{"compound": "scheelite-type GeHfO4", "method": "HSE06 hybrid DFT", "computed energy gap [eV]": 6.18}